{"formula": "CsTlHfF6", "sg": "P312", "xc": "r2SCAN", "volume [Å³/atom]": 23.7}
{"formula": "In2Al3As4Sb", "sg": "R3m", "xc": "PBEsol", "volume [Å³/atom]": 26.1}
{"formula": "CoWF6", "sg": "R-3", "xc": "PBEsol", "elastic constant C13 [GPa]": 17.95, "elastic constant C33 [GPa]": 61.10, "elastic constant C44 [GPa]": 30.77, "largest spin moment on one atom [μB]": 2.361, "Poisson's ratio (Hill average)": 0.103, "longitudinal speed of sound in a polycrystal [km/s]": 2.799}
{"formula": "PtAu2Al", "sg": "I-4m2", "xc": "r2SCAN", "lowest optical phonon at the zone centre (negative if imaginary) [cm⁻¹]": 55.42}
{"formula": "TaWMoSi6", "sg": "Fmm2", "xc": "r2SCAN+SOC", "formation energy [eV/atom]": -0.37}
{"formula": "ScAlTa2O8", "sg": "P2/m", "xc": "r2SCAN", "lowest optical phonon at the zone centre (negative if imaginary) [cm⁻¹]": 43.81}
{"formula": "Zr5MoSi4", "sg": "P4/m", "xc": "HSE06", "volume [Å³/atom]": 17.7}
{"formula": "RbFeSe2", "sg": "C2/c", "xc": "GAM", "formation energy [eV/atom]": -0.60}
{"formula": "AuPO4", "sg": "I-4", "xc": "LDA", "volume [Å³/atom]": 12.0}
{"formula": "BeZnS2", "sg": "R3m", "case": "+0.8% biaxial strain in the (0001) plane", "xc": "r2SCAN", "volume [Å³/atom]": 17.2}
{"formula": "Ge5Sn3", "sg": "P-4m2", "xc": "PBEsol", "volume [Å³/atom]": 27.2}
{"formula": "RbBa2TaO5", "sg": "Immm", "xc": "r2SCAN", "remark": "doubtful: two programs disagree under PBEsol", "static dielectric constant": 36.0}
{"formula": "CrHfAs2", "sg": "P-3m1", "case": "(0001)-plane biaxial strain: -2%", "xc": "HSEsol", "volume [Å³/atom]": 17.6}
{"formula": "BaAu2O2", "sg": "I41/amd", "xc": "r2SCAN", "remark": "without LO-TO splitting", "highest zone-center phonon [cm-1]": 538}
{"formula": "Ti4SiCN2", "sg": "Pmm2", "case": "in the unit cell of Mo4SiCN2", "xc": "PBEsol", "calculated band gap [eV]": 0.00}
{"formula": "GaAl3PAs3", "sg": "Amm2", "case": "(001)-plane biaxial strain: +1.5%", "xc": "PET-OMat-S (machine-learned potential)", "mean lattice thermal conductivity at 300 K [W/(m K)]": 35.63, "mean lattice thermal conductivity at 300 K with a single isotope of each element [W/(m K)]": 36.12}
{"formula": "Ag2SbAlSe4", "sg": "I-4", "xc": "PBEsol", "electron effective mass [m_e]": 0.64}
{"formula": "Hf3NbRu2Zn2", "sg": "I4mm", "xc": "r2SCAN", "calculated band gap [eV]": 0.00}
{"formula": "HfRh2Zn", "sg": "Fm-3m", "xc": "PBEsol+DMFT", "largest lasting moment of a d shell in the paramagnet [μB]": 0.000, "largest instantaneous moment of a d shell [μB]": 1.157, "mass enhancement of the quasiparticles": 1.040}
{"formula": "Ir2CoNiCu2Al6", "sg": "I4mm", "xc": "r2SCAN", "volume [Å³/atom]": 12.6}
{"formula": "Mn4Pd4Ge", "sg": "I4/mmm", "case": "in the unit cell of Ag4Pd4Ge", "xc": "HSE06", "magnetic moment [μB/atom]": 2.05}
{"formula": "WSbO4", "sg": "Pnc2", "xc": "optB88-vdW", "density of states within about 0.4 eV of the Fermi level [states/eV per atom]": 0.310}
{"formula": "InAu2Sb", "sg": "R-3m", "case": "uniaxially strained by +2.4% along [1-100]", "xc": "LDA", "remark": "doubtful: it relaxed to a cell whose proportions differ from the given one's by over 8%", "volume [Å³/atom]": 21.6}
{"formula": "Cs2KInBrCl3", "sg": "Pm", "xc": "LDA", "remark": "doubtful: it includes the strain energy of another functional's geometry", "energy of mixing from Cs2KInBr4 and Cs2KInCl4 in the P2/m structure [meV/atom]": 4.228}
{"formula": "half-Heusler TiCoAs", "sg": "F-43m", "xc": "PBEsol", "bulk modulus [GPa]": 181}
{"formula": "Sc3Ru2In3", "sg": "P-62m", "xc": "HSE06", "density of states within about 0.2 eV of the Fermi level [states/eV per atom]": 0.582}
{"formula": "B6P2AsSb3", "sg": "P3m1", "xc": "SevenNet-l3i5 (machine-learned potential)", "elastic constant C44 [GPa]": 65.57, "Poisson's ratio (Hill average)": 0.247, "Vickers hardness (empirical estimate) [GPa]": 10.02, "longitudinal speed of sound in a polycrystal [km/s]": 6.194, "transverse speed of sound in a polycrystal [km/s]": 3.588, "elastic Debye temperature [K]": 478.4}
{"formula": "Cd2Sc3InO8", "sg": "R-3m", "case": "(0001)-plane biaxial strain: -2.4%", "xc": "r2SCAN+D3(BJ)", "volume [Å³/atom]": 12.8}
{"formula": "Cd3HgSe4", "sg": "Pm-3m", "xc": "HSE06", "calculated band gap [eV]": 0.00}
{"formula": "Y2C3N6", "sg": "C2/m", "case": "+2.4% biaxial strain in the (001) plane", "xc": "r2SCAN", "lattice constant a [Å]": 14.64, "lattice constant b [Å]": 3.870, "lattice constant c [Å]": 5.187, "density [g/cm³]": 3.391, "mean distance to the nearest neighbour [Å]": 1.425, "shortest distance from N to its first shell of neighbours [Å]": 1.211}
{"formula": "LaAlSe2", "sg": "Pmn21", "xc": "PBEsol", "lowest optical phonon at the zone centre (negative if imaginary) [cm⁻¹]": 70.90}
{"formula": "La6InAgZn4", "sg": "I4/mmm", "case": "uniaxially strained by +2.4% along [001]", "xc": "r2SCAN", "density of states within about 0.4 eV of the Fermi level [states/eV per atom]": 0.921, "energy relative to the unstrained cell [meV/atom]": 1.680, "uniaxial stress, positive in tension [GPa]": 0.797}